Computed values

| crystal | space group | case | method | remark | result |
|---|---|---|---|---|---|
| a-In2O3 | - | O atom (of a hydroxyl; neighbours In at 2.14 Å (which has 5 O), In at 2.25 Å (6 O); H at 0.989 Å; 0.99 Å from the defect) at interstitial H (charge +1; as a hydroxyl; nearest metals In at 2.7 Å, In at 2.7 Å, In at 2.8 Å, In at 3.1 Å and In at 3.3 Å), broadened by 1 eV, energy scale aligned to the experimental peak of ZnO | r2SCAN with half a core hole | such values missed their lab check; a learned potential made the glass; includes a lasting rearrangement of the glass | onset of the O K-edge absorption (where the cross-section reaches 0.25 Mb) 532.63 eV; centroid of the O K-edge absorption (over 528 to 548 eV) 539.53 eV; peak energy of the O K-edge absorption (1st of 3 peaks) 534.7 eV; peak energy of the O K-edge absorption (2nd of 3 peaks) 537.9 eV; peak energy of the O K-edge absorption (3rd of 3 peaks) 540.6 eV |
| amorphous HfO2 between Ru(0001) electrodes | - | Hf atom (bonded to 5 O at 2.09 to 2.21 Å and 1 Ru at 2.69 Å; 2.5 Å into the amorphous HfO2 from the electrode's outer plane) in a stack | r2SCAN ΔSCF | atoms' shifts narrowly missed their lab check; one small model of the interface; the stack has a lower, rebuilt form; the oxide's binding energies are probably too high | difference of the Hf 4f binding energy from that of gaseous HfF4 (the solid's counted from the Fermi level, and the gas's from the vacuum level) -9.21 eV |
| loss of H⁺ from gas-phase AlH(SH)⁺ leaving neutral Al(SH) | - | - | ωB97M-V//ωB97X-D3(BJ) | not checked against measurements | dissociation energy at 0 K 8.07 eV |
| amorphous 2:1:1 indium-gallium-zinc oxide | - | Zn atom (bonded to 4 O; 2.61 Å from the defect) at interstitial H (charge -1; as a hydroxyl; nearest metals In at 2.6 Å, Zn at 2.6 Å, In at 2.6 Å, In at 2.6 Å and Zn at 2.7 Å) | r2SCAN meta-GGA | such values missed their lab check; a learned potential made the glass; it may ionize in a larger cell; metals trap two of the electrons, and in HSE06 such forms are almost never as stable as charge +1 | quadrupole coupling C_Q of ⁶⁷Zn 33.1 MHz; field-gradient asymmetry η 0.25 |
| gaseous GaMe2Ph | - | name: dimethyl(phenyl)gallium | binary-encounter-Bethe (BEB) theory on Hartree-Fock orbitals with an ωB97M-V threshold | not checked against measurements | total electron-impact ionization cross section at 70 eV 21.4 Å²; total electron-impact ionization cross section at 100 eV 20.8 Å²; total electron-impact ionization cross section at 200 eV 16.6 Å²; total electron-impact ionization cross section at 500 eV 9.88 Å²; total electron-impact ionization cross section at 1000 eV 6.07 Å² |
| 4H-SiC | - | substitutional Mg on the Si site (Mg_Si), Si(k) site, total magnetization 1 μ_B (q = -1) and 0 μ_B (q = -2) | HISS | such values missed their lab check | emission width at 0 K (electron capture at charge -1) 0.48 eV; emission width at 0 K (hole capture at charge -2) 0.42 eV |
| wurtzite Al0.75Sc0.25N with O on 6.25% of the anion sites and compensating vacancies on 2.08% of the cation sites | - | (0001) film at +3% biaxial strain, one quasi-random Al35Sc12N45O3 cell | r2SCAN+rVV10 | - | effective coordination number of Al 4.0; mean bond length of Al 1.917 Å; effective coordination number of Sc 4.2; mean bond length of Sc 2.105 Å; effective coordination number of N 3.8; mean bond length of N 1.953 Å |
| monoclinic P21/c HfO2 doped with 6.25% Ti on the cation sites | - | coherent with the (111) plane of the polar phase at -3% biaxial strain, in its own most stable orientation, one SQS supercell (Hf30Ti2O64) | r2SCAN+rVV10 | the monoclinic phase is strongly distorted | volume per cation site 33.54 Å³; mean in-plane stress (positive if tensile) -6.8 GPa |
| YZn5 | P6/mmm | geometry optimized at the r²SCAN level | PBEsol + Boltzmann transport with a constant mean free path | the same calculation in r2SCAN missed its lab check | apparent carrier density from the size of the mean Hall coefficient at 295 K 2.87 ×10²² cm⁻³; Hall mobility at 295 K per nm of mean free path 1.55 cm²/(V s) |
| beta-Si3N4 | P63/m | C on Si's site next to C on Si's site, charge +1, spin 1/2, about Cs symmetry, nucleus: C with 4 N at 1.46 to 1.53 Å, part of the defect, 1.46 Å from the atom with the most spin | PBEsol on HSE06 geometries | - | isotropic ¹³C hyperfine coupling a -22.9 MHz; axial ¹³C hyperfine coupling b (A∥ = a + 2b) 1.72 MHz; net spin on the atom (in its Voronoi cell) -0.004 electrons |
| the gas-phase dissociation SrBr⁺ → Sr⁺ + Br | - | - | ωB97M-V//ωB97X-D3(BJ) | not checked against measurements | dissociation energy at 0 K 3.71 eV |
| gas-phase reaction WF6 + cyclo[OSiH2OSiH2OSiH2] → W(OSiH2OSiH2OSiH2F)F5 | - | second reactant: a molecular model of a siloxane ring of three Si; surface modeled: silica | ωB97X-D3(BJ) | - | W-F distance (broken bond, in the product) 3.67 Å; W-F Mayer bond order (broken bond, in the product) 0.00; W-O distance (new bond in the product) 1.82 Å; W-O Mayer bond order (new bond in the product) 1.27; Si-F distance (new bond in the product) 1.61 Å; Si-F Mayer bond order (new bond in the product) 1.05 |
| incorporated water (one molecule, as H2O or two hydroxyls) in amorphous In-Ga-Zn-O with [In]:[Ga]:[Zn] = 2:1:2 | - | - | r2SCAN meta-GGA | a learned potential made the glass; not checked against measurements, and a related check on crystals missed | standard deviation over sites beside voids of the energy as two hydroxyls less that as the whole molecule 0.20 eV |
| a single Ru adatom on one layer of pseudomorphic Ru on Ta(110) | - | - | transition-state theory on RPBE | not checked against measurements; the adatom is partly embedded, or the surface buckles under it; the clean slab's structure differs between functionals; the added element's arrangement is assumed; the prefactor is assumed, and may be tenfold off | rate per path of hopping in the easiest direction (25 °C) 200000 s⁻¹; rate per path of hopping in the easiest direction (100 °C) 8.1e+06 s⁻¹; rate per path of hopping in the easiest direction (250 °C) 5.9e+08 s⁻¹; rate per path of hopping in the easiest direction (400 °C) 6.8e+09 s⁻¹ |
| clean Cu(111) | - | reaction [C5H4N]* + Ru(dmbd)(CO)3 → [C5H4N]Ru(dmbd)(CO)2* + CO (Ru(dmbd)(CO)3 = tricarbonyl(2,3-dimethylbutadiene)ruthenium) at a full inhibitor layer of pyridine (bound by pyridine → C5H4N* + ½ H2; 4.7 per nm²), cell footprint 1.48 nm², gas pressure set to 10 Pa | transition-state theory on rev-vdW-DF2//r2SCAN+rVV10 | not checked against measurements; from a constrained structure, not a true saddle; with estimated vibrations | Arrhenius activation energy of the reaction from the adsorbed state (250 °C) 2.92 eV; log10 of the rate constant of the reaction from the adsorbed state in s⁻¹ (250 °C) -17.1; log10 of the reaction probability per collision (250 °C) -32.3 |
| reduced-density amorphous InGaZnO4 (ρ = 5.53 g cm⁻³) | - | Zn atom (with a share of the trapped electrons; neighbours O at 2.03, 2.05 and 2.09 Å; nearest metal In at 2.57 Å; 2.01 Å from the defect) at an O vacancy holding one H (charge -1; as H on metal; the missing O was bonded to 3 In and 1 Zn; nearest metals In at 1.7 Å, Zn at 2.0 Å, In at 2.5 Å, In at 2.7 Å and In at 2.8 Å) | r2SCAN ΔSCF | not checked against measurements; a learned potential made the glass; it may ionize in a larger cell; metals trap two of the electrons, and in HSE06 such forms are almost never as stable as charge +1; without the cell's charged background, about 0.2 eV higher per unit of positive charge | core-level Zn 2p binding-energy shift (relative to its element's mean in the defect-free film) 0.09 eV |
| Li8Pb3 | R-3m | geometry optimized at the r²SCAN level | r2SCAN meta-GGA | - | ballistic conductance per area (across the (0001) plane) 0.213 ×10¹⁵ S/m²; ballistic conductance per area (across the (10-10) plane) 0.350 ×10¹⁵ S/m²; ballistic conductance per area (across the (11-20) plane) 0.347 ×10¹⁵ S/m²; ballistic conductance per area (across the (10-11) plane) 0.346 ×10¹⁵ S/m² |
| MoO2I2 | C2/c | - | RPBE//rev-vdW-DF2 | not checked against measurements; has imaginary modes; its phonons are doubtful | harmonic enthalpy of formation at 298 K (from solid Mo and O2 gas at 1 bar and I2 gas at 1 bar) -1.031 eV/atom |
| AlN | - | substitutional P on the N site (P_N), charge +1, spin 1/2, about C3v symmetry, nucleus: P with 4 Al at 2.22 to 2.42 Å, part of the defect and with the most spin | r2SCAN on HSE06 geometries | the isotropic part lacks core polarization | isotropic ³¹P hyperfine coupling a 86.3 MHz; axial ³¹P hyperfine coupling b (A∥ = a + 2b) 195 MHz |
| GaN | - | As-As pair (As_N–As_N), net charge 0 e | r2SCAN meta-GGA | - | Bader charge of Ga (mean over 2 atoms 3.7 Å from the defect's centre) 1.40 e; Bader charge of N (mean over 5 atoms 4.3 Å from the defect's centre) -1.61 e |
| amorphous InZnO_x (In/Zn = 1/5) | - | O atom (bonded to 1 In and 3 Zn at 1.91 to 2.25 Å), defect-free, melt-quenched sample 1 | r2SCAN meta-GGA | such values missed their lab check; a learned potential made the glass | quadrupole coupling C_Q of ¹⁷O 2.61 MHz; field-gradient asymmetry η 0.61 |
| RuSi | Pm-3m | unsupported 1.09-nm-thick nanosheet with (111) faces, made, 13-atomic-layer slab, Si termination on both surfaces, 300 K, current ∥ [10-1] | PBEsol + non-self-consistent spin-orbit coupling on rescaled r2SCAN geometries | not checked against measurements | ballistic conductance per width 6.73 G₀/nm; ballistic conductance per cross-sectional area 0.477 ×10¹⁵ S/m²; ratio to the bulk's ballistic conductance per area 1.11; ratio to the bulk's conductivity (at the same constant relaxation time) 0.818 |
| monoclinic HfO2 | - | Co in an interstitial position (Co_i), total magnetic moment 1 μB for q = -2 and 0 μB for q = -3 | HSE06 hybrid DFT | one charge is never the lowest (negative U); may be a broken-symmetry spin state | transition level above valence band (-2/-3) 5.44 eV; transition level below conduction band (-2/-3) 0.28 eV |
| Sn–Cs pair (neutral atoms, isolated) | - | lowest-lying state found, measured from the free-atom dissociation limit | scalar-relativistic Hartree-Fock | not checked against measurements | interaction energy (1.4 Å apart) 72.60 eV; interaction energy (1.5 Å apart) 52.15 eV; interaction energy (1.6 Å apart) 37.69 eV; interaction energy (1.8 Å apart) 19.91 eV; interaction energy (2 Å apart) 10.70 eV; interaction energy (2.2 Å apart) 5.877 eV |
| the aqueous oxidation of the Si-H bond of Si(SiH3)(CH3)(OH)-H (a cluster model of silicon with carbon) by peracetic acid | - | 3 further explicit waters, etchant at 1 mol/L, an alternative to the lowest path found, one-step oxidation | PBE0-D3(BJ)/SMD//B3LYP-D4 | this method missed its lab check | Gibbs energy barrier at 25 °C (largest rise from the reactants or any minimum reached first) 94.5 kJ/mol |
| clean TiN(100) surface | - | C atom (bonded to H and 2 C, and to Ti of the surface; C-C 1.36 to 1.48 Å, C-surface Ti 2.74 Å; one of 2 alike) of intact adsorbed pyridine, 0.86 nm⁻² coverage | PBEsol ΔSCF on r2SCAN+rVV10 geometries | its lab check passed, but had no case like this | core-level C 1s binding energy (from the Fermi level, calibrated to one measured line) 284.47 eV |
| Si–N bond cleavage by aqueous HF2⁻ in the silicon nitride cluster model Si(NH2)2F-NHSiH3 | - | explicit solvation by 4 further H2O, 1 mol dm⁻³ etchant, by an associative mechanism | PBE0-D3(BJ)/SMD//B3LYP-D4 | this method missed its lab check | Gibbs energy of the product complex relative to the separated reactants (25 °C) -52.8 kJ/mol |
| O vacancy with 2 added F atoms near the amorphous Al2O3/bixbyite In2O3(001) interface | - | 5.2 Å into the a-Al2O3 from interface 1 | HISS | one site in one model; the defect moves or rebonds away from this site; not checked against measurements | binding energy (positive if bound) relative to 2 free F atoms (Fermi level at the CBM of bixbyite In2O3) 10.96 eV |
| α-cristobalite SiO2(101) with 4.9 single silanols per nm² | - | etch step (*CH2)2(*O)SiF + HCl(g) → (*CH2)2SiClF + *OH (HCl breaking the Si-O back bond; CH2 in place of two of the site's O neighbours), 1.63 nm² cell | RPBE//r2SCAN+rVV10 | r2SCAN+rVV10 missed its lab check on barriers; a higher saddle may lie on the way; the saddle covers only a later part of the step; the saddle covers only part of the step | activation barrier (from the adsorbed state) 2.23 eV; transition-state energy (relative to the separated reactants) 2.07 eV; reverse barrier 1.21 eV |
| Si(110) covered with hydrogen except at the reacting site | - | band of the Si-H stretch of SiH bonded to two Cl and Si (one mode per cell) at the reacting site after the step SiH2Cl2(g) → SiHCl2* + H* (at two bonded surface atoms (bare Si and bare Si)), simulation cell of 1.3 nm² | rev-vdW-DF2 | the product may have lower forms | mean length of the stretching bonds 1.487 Å |
| phosphorus-doped 2H-WS2 (P63/mmc) at a doping level of 5.7×10²⁰ atoms/cm³ (1.56% S-site substitution) | - | bulk layered host at its undoped r2SCAN+rVV10 lattice constants, regularly spaced neutral dopants, without spin-orbit effects | HSE06 on r2SCAN+rVV10 geometries | this method missed its lab check | computed change in the band gap on doping (between the host-like band edges) -0.106 eV |
| hydrogenated amorphous silicon nitride (SiN:H) with 20% H (modelled as Si44N62H26) | - | reaction Si-H + H2 → Si-H + H2 of one molecule with one Si-H bond, at one 1.49 Å bond picked for a low transition state, with the attacked Si bonded to 1 H and 3 N, and the leaving H to 1 Si | PBE0-D3(BJ) on r2SCAN+rVV10 geometries | the glass is a bond-switching model | computed gap of the cell at Γ (before the molecule comes) 6.19 eV; computed gap of the cell at Γ (with the molecule beside it, before it reacts) 6.20 eV; computed gap of the cell at Γ (at the transition state) 6.12 eV; computed gap of the cell at Γ (in the product) 6.19 eV |